DFT results

CaMgSe₂ in P4/mmm, no. 123 by vdW-DF-cx -> formation enthalpy -1.8 eV per atom